According to r²SCAN, La2O6W in C2/m (remark: doubtful: it includes the strain energy of another functional's geometry) has a formation energy of -3.3 eV/atom. As measured, La2O6W (phase not stated) has a formation enthalpy of -2807 kJ/mol. At the GLLB-SC level, Br6PdS2 in P-1 (at 4 gigapascals) shows a mean electron effective mass of 0.49 m_e. At the PET-OMAD-S (machine-learned potential) level, HgKRbSb in P-3m1 shows a lowest optical phonon at the zone centre (negative if imaginary) of 24.45 cm⁻¹. According to MACE-MPA-0 (machine-learned potential), Fe4Ga3Si in Im-3m has a bulk modulus of 162 GPa. According to GGA-PBEsol, MoIr2Co in Cmcm (-0.75% biaxial strain in the (001) plane) has a volume of 13 Å³/atom. According to PET-OMAD-S (machine-learned potential), Al2TaC2 in Immm has a formation energy of 0.1 eV/atom. At the SevenNet-l3i5 (machine-learned potential) level, Co2Ir2CuRu2 in Pm shows a shear modulus (Hill average) of 67.34 GPa, a Young's modulus (Hill average) of 184.0 GPa, a Poisson's ratio (Hill average) of 0.366, a longitudinal speed of sound in a polycrystal of 4.799 km/s, a transverse speed of sound in a polycrystal of 2.203 km/s and an elastic Debye temperature of 313.3 K. According to r²SCAN+SOC, Ni3Rh2 in I4/mmm has a density of states within about 0.2 eV of the Fermi level of 1.052 states/eV per atom, a largest spin moment on one atom of 0.887 μB and a largest orbital moment on one atom, in size of 0.060 μB. At the r²SCAN level, LuO8ScTa2 in P2 (ε_biax = +0.75% in the (100) plane) shows a mean electron effective mass of 1.81 m_e. According to PBEsol+DMFT, Hf3Fe2Ni in P4/mmm has a largest lasting moment of a d shell in the paramagnet of 0.279 μB, a largest instantaneous moment of a d shell of 1.680 μB and a mass enhancement of the quasiparticles of 1.301. At the HSE level, Al3Hf2Zr2 in P6/mmm shows a volume of 19 Å³/atom. At the r²SCAN level, Al3TaTi2 in Cmmm shows a longest distance from Ta to its first shell of neighbours of 2.855 Å.